Calculated properties

Ga-site Pd (Pd<sub>Ga</sub>) in luzonite-type Ga<sub>0.75</sub>Al<sub>0.25</sub>As (atomically ordered alloy) was studied in r²SCAN with HSE06 band edges, where its q<sub>max</sub> (stable charge states) equals 1 e and its minimum stable charge q<sub>min</sub> equals -2 e. Within DD-RSH-CAM, Ga-site K (K<sub>Ga</sub>) in α-Ga<sub>2</sub>O<sub>3</sub> (R-3c, no. 167) (remark: a further charge may be stable) is found to have a q<sub>max</sub> (stable charge states) of 1 e and a minimum stable charge q<sub>min</sub> of -2 e. Ti-site Gd (Gd<sub>Ti</sub>) in rhombohedral BaTiO<sub>3</sub> was studied in DD-RSH-CAM (remark: this method missed its lab check), where its q<sub>max</sub> (stable charge states) equals 1 e and its minimum stable charge q<sub>min</sub> equals -1 e. Within r²SCAN with HSE06 band edges, Be on Zr's site in HfZrO4 (Cmmm) is found to have a q<sub>max</sub> (stable charge states) of 3 e and a minimum stable charge q<sub>min</sub> of -2 e.